Ca2MgCrN4 [Pmn21] was studied in r2SCAN meta-GGA, where its field gradient Vzz (Ca) equals -3.39 ×10²¹ V/m², its field gradient's asymmetry (Ca) equals 0.21, its quadrupole coupling size (Ca) equals 3.34 MHz, its highest NQR line (Ca) equals 0.713 MHz, its field gradient Vzz (Mg) equals 0.62 ×10²¹ V/m² and its field gradient's asymmetry (Mg) equals 0.32.
Within r2SCAN meta-GGA, CsK2ScF6 [P21/c] is found to have a nearest neighbours (Sc–F) of 2.01 Å, a nearest neighbours (K–F) of 2.61 Å and a nearest neighbours (Cs–F) of 2.80 Å.
Sr₃Mg₄Si₄ [Immm, orthorhombic] was studied in r2SCAN meta-GGA, where its colour CIELAB (L*) equals 78, its colour CIELAB (a*) equals -2, its colour CIELAB (b*) equals -6 and its colour CIELAB (C*) equals 6.
Within r2SCAN meta-GGA, SrZn2Ga3 [P6/mmm] is found to have a unscreened plasma energy of free electrons of 7.33 eV, a least unscreened plasma energy over polarisations of 7.28 eV, a lowest plasmon of 12.60 eV, a plasmonic quality −ε1/ε2 at 633 nm of 0.45, a sunlight absorbed by an opaque piece of 26 % and a daylight through a 10 nm film of 18 %.
Within r2SCAN meta-GGA, AuSc₄Se₂S [P2/m, monoclinic] is found to have a reflectance (450 nm) of 35 %, a reflectance (550 nm) of 45 %, a reflectance (633 nm) of 45 % and a reflectance (650 nm) of 45 %.
SrPt₃Cu₂ [P6/mmm, hexagonal] was studied in r2SCAN meta-GGA, where its absorption of a small sphere in water (400 to 700 nm) equals 16 μm²/μm³ and its absorption of a small sphere in water (700 to 1350 nm) equals 3.5 μm²/μm³.
Within r2SCAN meta-GGA, Ca₃Hg₂ [P4/mbm, tetragonal] is found to have a volume of 30 Å³ per atom.
ScZrN₂ [P4/mmm, tetragonal] was studied in r2SCAN meta-GGA, where its colour CIELAB (L*) equals 82, its colour CIELAB (a*) equals 13, its colour CIELAB (b*) equals 81 and its colour CIELAB (C*) equals 82.
Within r2SCAN meta-GGA, NbCrGaC [P-3m1, trigonal] is found to have a mean interband ε2 from 800 to 2500 nm of 38.
Within r2SCAN+U, Zn₂Mo₃O₈ [P6₃mc, hexagonal] is found to have an energy above hull of 94 meV/atom and a density of 6.35 g/cm³.
CeAcTaN₄ [Cmcm, orthorhombic] was studied in r2SCAN with spin–orbit coupling, where its r2SCAN gap with the coupling equals 0.48 eV.
Within r2SCAN meta-GGA, C₁₂H₈N₂NaO₈P [P-1, triclinic] is found to have a r2SCAN gap without the coupling of 2.67 eV.
Mg₁₄NiVO₁₆ [P4/mmm, tetragonal] was studied in r2SCAN+U, where its electron mass (along c) equals 45 m_e.
CaY2Ag2 [P4/mbm] was studied in r2SCAN meta-GGA, where its mean Bader basin volume (Ca) equals 17.4 Å³, its mean Bader basin volume (Y) equals 20.9 Å³ and its mean Bader basin volume (Ag) equals 37.8 Å³.
Sr₂MnCu₃As₄ [P-4m2, tetragonal] was studied in r2SCAN meta-GGA, where its states at the Fermi level equals 0.14 per eV per atom.
AlTeBr [C2/m] was studied in r2SCAN+rVV10, where its electrons per atom (filled shells, Al 3p) equals 1.7, its electrons per atom (filled shells, Te 5s) equals 1.7, its band centre from the valence band top (filled shells, Te 5s) equals -10.09 eV, its electrons per atom (filled shells, Te 5p) equals 4.3, its band centre from the valence band top (filled shells, Te 5p) equals -1.74 eV and its electrons per atom (filled shells, Br 4p) equals 5.4.
Within r2SCAN meta-GGA, Sr₂PtZn₃ [Fmmm, orthorhombic] is found to have a states at the Fermi level of 0.45 per eV per atom.
Ca₂Fe₂C₃ [C2/m, monoclinic] was studied in r2SCAN meta-GGA, where its energy of formation equals 0.0 eV per atom.
SrCoGa4 [Pmma] was studied in r2SCAN meta-GGA, where its colour CIELAB (L*) equals 80, its colour CIELAB (a*) equals 0.00, its colour CIELAB (b*) equals 0.00 and its colour CIELAB (C*) equals 1.
CaNiRhGa₂ [I-4m2, tetragonal] was studied in r2SCAN meta-GGA, where its bulk modulus equals 94 GPa.
Sc₄Ni₂ZnGa [R-3m, rhombohedral] was studied in r2SCAN meta-GGA, where its mean Bader charge (Sc) equals 1.48 e, its mean Bader charge (Ni) equals -1.59 e, its mean Bader charge (Zn) equals -1.28 e and its mean Bader charge (Ga) equals -1.46 e.
Within r2SCAN+rVV10, NaBiIn₄S₈ [R3m, rhombohedral] is found to have a theoretical least direct gap with spin-orbit coupling of 1.04 eV.
K3Sc(PO4)2 [P-3] was studied in r2SCAN meta-GGA, where its bulk over shear modulus equals 1.95, its longitudinal sound speed equals 6.09 km/s, its transverse sound speed equals 3.36 km/s, its mean sound speed equals 3.75 km/s, its Debye temperature equals 464 K and its minimum lattice thermal conductivity equals 1.2 W/(m K).
C₂H₆NaO₃PSe [P2₁/c, monoclinic] was studied in r2SCAN+rVV10 shifted to the HSE06 gap, where its refractive index at long wavelengths equals 1.67, its electronic permittivity equals 2.77, its refractive index at 589 nm equals 1.69, its birefringence at long wavelengths equals 0.102, its birefringence at 589 nm equals 0.113 and its Abbe number equals 43.